First-principles data

formula & space group & theory & result \\
\hline
Fe2Al & I4/mmm, #139 & r2SCAN & bulk modulus 149 GPa \\
YNb2N4(1 3 1) & Cmcm, #63 & r2SCAN & surface energy 1.5 J/m2 \\